First-principles data

Task: estimate the GGA-PBE result for tetragonal Ni2KS2 (space group I4/mmm).
Answer: energy of formation -0.61 eV per atom

Task: estimate the the study of doping limits (r2SCAN, against HSE06's band edges) result for trigonal ZnBaO2 (space group P3121).
Answer: n-type doping limit below the conduction-band bottom 0.37 eV and p-type doping limit above the valence-band top 0.42 eV

Task: estimate the r2SCAN+rVV10 result for Rb2LiBi (space group Cmcm).
Answer: volume 40.5 Å³ per atom

Task: estimate the r²SCAN result for the (100) facet of cubic BeIr3Pa (space group Pm-3m).
Answer: surface energy 1.35 J/m²

Q: What does r²SCAN give for orthorhombic Sn6NiEr2 (space group Amm2)?
A: The volume is 24.3 Å³ per atom.

Task: estimate the r²SCAN result for orthorhombic V2Na4O7 (space group P212121).
Answer: density 2.70 g/cm³, energy above competing phases -10 meV/atom and cohesive energy 4.99 eV/atom

Q: What does PET-MAD, on a structure that it relaxed and DFT didn't give for the (0001) surface of LaNi3 (space group R-3m)?
A: The adsorption energy of H by a learned potential, which relaxed the structure is -1.02 eV, the adsorption energy of O by a learned potential, which relaxed the structure is -1.30 eV and the adsorption energy of H less that of O by a learned potential, which relaxed the structure is 0.28 eV.

Q: What does r2SCAN+rVV10 give for the (110) surface of Ba3Ir4Sb4 (space group I-43m)?
A: The surface energy is 0.71 J/m².